Calculations on a parallel bilayer of SnS2 on ZrS2 in AbC AbC stacking (sites lettered from the bottom, anions in capitals, strained to a common lattice) with r²SCAN+rVV10 (remark: not checked against measurements) yield a d$_{int}$ (distance between the layers' facing atomic planes) of 3.012 Å, a Δφ (electrostatic potential in vacuum, above minus below) of -9.3 mV, a wavenumber of the rigid-layer shear mode of 19.6 cm^-1, an interlayer breathing mode frequency in the rigid-layer approximation of 36.0 cm^-1 and an interlayer charge transfer (electrons moved from the lower to the upper layer) of 0.66 ×10¹² cm⁻².